Calculated properties

Calculations on Hf₄GaC₂Te (P-6m2) with PET-OMat-S (machine-learned potential) yield a lowest ω_opt(Γ) (< 0 if imaginary) of 55.98 cm^-1.

Calculations on WNi₇ (Fm-3m) with DFT-PBEsol (remark: doubtful) yield a lowest ω_opt(Γ) (< 0 if imaginary) of 96.85 cm^-1.

With DFT-HSE06, we obtain for Mg₄La₂PtCd (Amm2) a lowest ω_opt(Γ) (< 0 if imaginary) of 59.39 cm^-1.

With PET-OMat-S (machine-learned potential), we obtain for CoPdCu4Zn6 (I4/mmm) a lowest ω_opt(Γ) (< 0 if imaginary) of 73.48 cm^-1.

Calculations on GeSiO4 (Pmmm) with DFT-PBEsol yield a lowest ω_opt(Γ) (< 0 if imaginary) of 159.0 cm^-1, a mean clamped-ion dielectric constant of 3.866 and a directionally averaged long-wavelength refractive index of 1.966.

With DFT-PBEsol, we obtain for Mo₆C₅ (C2/m) a lowest ω_opt(Γ) (< 0 if imaginary) of 110.6 cm^-1.

Calculations on C₁₄H₂₄Pb₂ (C2/m) with rVV10 yield a lowest ω_opt(Γ) (< 0 if imaginary) of -31.28 cm^-1.

Calculations on TiVCu (Cmmm) with DFT-HSE06 yield a lowest ω_opt(Γ) (< 0 if imaginary) of -162.1 cm^-1.

Calculations on Ti3MoSi4C8 (R3m) with PET-OMat-S (machine-learned potential) yield a lowest ω_opt(Γ) (< 0 if imaginary) of 43.87 cm^-1.

Calculations on W₂Co₈NiGa (P3m1) with MACE-MPA-0 (machine-learned potential) yield a lowest ω_opt(Γ) (< 0 if imaginary) of 28.62 cm^-1.

Calculations on Sc₂PdSi₂ (C2/m) with DFT-PBEsol yield a lowest ω_opt(Γ) (< 0 if imaginary) of 102.2 cm^-1.

With DFT-r2SCAN, we obtain for FeCu₂Ga₃ (P4/mmm) a lowest ω_opt(Γ) (< 0 if imaginary) of 89.28 cm^-1.